1. SbFeO$_3$ (R3c), (0001)-plane biaxial strain: +0.5%: PBEsol net spin moment 0.00 Bohr magnetons per atom